crystal	symmetry	case	method	remark	result
Ba3BN3	P4/mmm	-	r2SCAN+SOC	-	formation energy per atom -1.01 eV atom⁻¹
SnGeSi4	Imm2	under 1 GPa	HSE06 hybrid DFT	-	calculated E_g 0.86 eV
ScAsTe	P4/nmm	-	GGA-PBEsol	-	C33 118.8 GPa; C44 36.26 GPa; ν_VRH 0.265; longitudinal wave velocity of the polycrystalline aggregate 4.660 km s⁻¹; transverse sound velocity v_t of the polycrystalline aggregate 2.636 km s⁻¹; elastic Debye temperature θ_D 314.6 K
KSbO2	C2/c	-	r2SCAN meta-GGA	without LO-TO splitting	top zone-centre optical mode 613 cm⁻¹
AuTeH	P-1	-	r2SCAN+D3(BJ)	without LO-TO splitting	top zone-centre optical mode 4237 cm⁻¹
LaCu2Al	P63/mmc	-	r2SCAN+D3(BJ)-ATM	-	calculated E_g 0.00 eV
A-type La2O3	-	+1.5% axial strain along [1-100] at fixed cross-section	r2SCAN+SOC	-	strain energy 2.389 meV/atom; uniaxial normal stress (compression negative) 3.057 GPa
HfY2N3	I4/mmm	-	GGA-PBEsol	-	bulk resistivity at room temperature 15.9 micro-ohm cm